First-principles data

r2SCAN on r2SCAN+rVV10 geometries run on hydroxylated m-HfO2(-111) with terminal and bridging OH coverages of 2.3 and 2.3 nm⁻², Ga atom (in C4H12GaN2; bonded to 2 N, and to 2 O of the surface) of the adsorbed product of the step O-H* + Ga(NMe2)3 → O-Ga(NMe2)2* + HNMe2, adsorbed at an areal density of 0.76/nm² (remark: the product may have lower forms) finished: Bader charge of Ga (ground state) = 1.69 e, Bader charge of Ga (with the core hole, counting its charge) = 2.01 e, adsorbate's gain of Bader electrons with the core hole (which overstates the charge transfer) = 0.32
DFT-r2SCAN run on GaAs (gallium arsenide), carbon–gallium complex (C_As–Ga_As), net charge -1 e finished: Bader charge of Ga (one atom 4.2 Å from the defect's centre) = 0.44 e, Bader charge of As (mean over 2 atoms 4.5 Å from the defect's centre) = -0.67 e, Bader charge of As (mean over 4 atoms 5.2 Å from the defect's centre) = -0.67 e, Bader charge of As (one atom 5.3 Å from the defect's centre) = -0.68 e, Bader charge of As (mean over 2 atoms 6.0 Å from the defect's centre) = -0.67 e
DFT-r2SCAN run on TiAlN2 (space group I41/amd), Ga migration by the interstitial mechanism, an ordered alloy finished: Bader charge of Ga (at the transition state) = 1.13 e, magnetic moment of Ga (at the transition state) = 0 μB, relaxation volume (at the transition state) = 22.1 Å³, shortest Ga-N distance (at the transition state) = 1.81 Å, shortest Ga-Al distance (at the transition state) = 2.08 Å, shortest Ga-Ti distance (at the transition state) = 2.23 Å
DFT-r2SCAN run on one additional Ga atom in a low-density amorphous SiO2 network, defect charge +1, energetically preferred site of each cell, arithmetic mean over cells (remark: the glass is a bond-switching model) finished: Bader charge of Ga = 0.89 e, net spin moment = 0.0 μB